Computed values

4H-carborundum, chlorine–carbon complex (Cl$_{\mathrm{C}}$–C$_{\mathrm{Si}}$), 4H polytype, charge +2, spin 1/2, on the hexagonal site of Si and the quasi-cubic site of C, about Cs symmetry, nucleus: Si with 4 C at 1.87 to 1.92 Å, 2.8 Å from the atom with the most spin, mean of 2 alike by DFT-HSE06 (remark: the isotropic part lacks core polarization) → ²⁹Si A-tensor principal component of least magnitude -16.5 MHz, ²⁹Si A-tensor principal component of second-largest magnitude -16.9 MHz, largest-magnitude principal value of the ²⁹Si hyperfine tensor -21.5 MHz
diamond cubic Si (space group Fd-3m), Au on Si's site next to In on Si's site, charge +1, spin 1/2, about Cs symmetry, nucleus: Si with 3 Si at 2.34 to 2.35 Å and 1 Au at 2.40 Å, with the most spin by DFT-HSE06 (remark: the isotropic part lacks core polarization) → ²⁹Si A-tensor principal component of least magnitude -26.4 MHz, ²⁹Si A-tensor principal component of second-largest magnitude -27.0 MHz, largest-magnitude principal value of the ²⁹Si hyperfine tensor -110 MHz
alpha-quartz silicon(IV) oxide (space group P3$_2$21), lithium–nitrogen complex (Li$_{\mathrm{i}}$–N$_{\mathrm{O}}$), charge -1, spin 1/2, about C1 symmetry, nucleus: Si with 4 O at 1.66 to 1.74 Å, with the most spin by DFT-HSE06 (remark: this charge is never the stable one; the isotropic part lacks core polarization) → ²⁹Si A-tensor principal component of least magnitude -927 MHz, ²⁹Si A-tensor principal component of second-largest magnitude -935 MHz, largest-magnitude principal value of the ²⁹Si hyperfine tensor -1045 MHz
β-Si3N4 (space group P63/m), C on N's site next to Si on N's site, charge +1, spin 1/2, on the N site with 3 Si at a mean 1.73 Å and the N site with 3 Si at a mean 1.73 Å, about C1 symmetry, nucleus: Si with 3 N at 1.69 to 1.70 Å and 1 Si at 2.32 Å, 2.32 Å from the atom with the most spin by DFT-HSE06 (remark: this charge is never the stable one; the isotropic part lacks core polarization) → ²⁹Si A-tensor principal component of least magnitude -74.1 MHz, ²⁹Si A-tensor principal component of second-largest magnitude -75.5 MHz, largest-magnitude principal value of the ²⁹Si hyperfine tensor -143 MHz
wurtzite gallium mononitride (space group P6$_3$mc), silicon–lithium complex (Si$_{\mathrm{Ga}}$–Li$_{\mathrm{Ga}}$), charge 0, spin 1/2, about Cs symmetry, nucleus: Si with 4 N at 1.73 to 1.79 Å, part of the defect, 5.13 Å from the atom with the most spin by DFT-HSE06 (remark: the isotropic part lacks core polarization) → ²⁹Si A-tensor principal component of least magnitude 0.01 MHz, ²⁹Si A-tensor principal component of second-largest magnitude -0.09 MHz, largest-magnitude principal value of the ²⁹Si hyperfine tensor -0.49 MHz
disilicon dinitride oxide (space group Cmc2$_1$), chromium-for-silicon substitution (Cr$_{\mathrm{Si}}$), charge -2, spin 2, about C1 symmetry, nucleus: Si with 1 O at 1.64 Å and 3 N at 1.65 to 1.74 Å, 2.97 Å from the atom with the most spin by DFT-HSE06 (remark: the isotropic part lacks core polarization) → ²⁹Si A-tensor principal component of least magnitude -4.21 MHz, ²⁹Si A-tensor principal component of second-largest magnitude -4.86 MHz, largest-magnitude principal value of the ²⁹Si hyperfine tensor -6.02 MHz
hafnium(IV) silicate (space group I4$_1$/amd), vacancy–phosphorus complex (V$_{\mathrm{O}}$–P$_{\mathrm{Si}}$), charge 0, spin 1/2, about Cs symmetry, nucleus: Si with 4 O at 1.62 to 1.63 Å, 3.59 Å from the atom with the most spin by DFT-HSE06 (remark: this charge is never the stable one; the isotropic part lacks core polarization) → ²⁹Si A-tensor principal component of least magnitude -38.1 MHz, ²⁹Si A-tensor principal component of second-largest magnitude -38.3 MHz, largest-magnitude principal value of the ²⁹Si hyperfine tensor -41.5 MHz
wurtzite AlN (space group P63mc), Si on Al's site next to a vacancy of N, charge +1, spin 1/2, about Cs symmetry, nucleus: Si with 3 N at 1.79 to 1.80 Å, part of the defect and with the most spin by DFT-HSE06 (remark: the isotropic part lacks core polarization) → ²⁹Si A-tensor principal component of least magnitude -644 MHz, ²⁹Si A-tensor principal component of second-largest magnitude -645 MHz, largest-magnitude principal value of the ²⁹Si hyperfine tensor -763 MHz
monoclinic hafnium dioxide, silicon–sulfur complex (Si$_{\mathrm{Hf}}$–S$_{\mathrm{O}}$), charge -1, spin 1/2, on the O site with 4 Hf at a mean 2.20 Å, about C1 symmetry, nucleus: Si with 3 O at 1.66 to 1.70 Å and 1 S at 2.26 Å, part of the defect and with the most spin by DFT-HSE06 (remark: this charge is never the stable one; the isotropic part lacks core polarization) → ²⁹Si A-tensor principal component of least magnitude -1246 MHz, ²⁹Si A-tensor principal component of second-largest magnitude -1251 MHz, largest-magnitude principal value of the ²⁹Si hyperfine tensor -1365 MHz
zinc-blende boron nitride, silicon–oxygen complex (Si$_{\mathrm{B}}$–O$_{\mathrm{N}}$), charge +1, spin 1/2, about Cs symmetry, nucleus: Si with 1 O at 1.66 Å and 3 N at 1.69 to 1.75 Å, part of the defect, 2.54 Å from the atom with the most spin by DFT-HSE06 (remark: this charge is never the stable one; the isotropic part lacks core polarization) → ²⁹Si A-tensor principal component of least magnitude -100 MHz, ²⁹Si A-tensor principal component of second-largest magnitude -101 MHz, largest-magnitude principal value of the ²⁹Si hyperfine tensor -158 MHz